Simulation summary

TiNb3Mo2C3 (P3m1)
functional: DFT (LDA)
DOS within ~0.4 eV of E_F: 0.543 states/eV per atom

C4Si3Ti(11-20) slab (P3m1), 6.3 Å thin film
functional: DFT-PBE
ionisation energy: 4.90 eV